{"compound": "TaMnFeSn", "space_group": "F-43m", "method": "MS1", "hole effective mass (harmonic mean over directions) [m₀]": 0.574}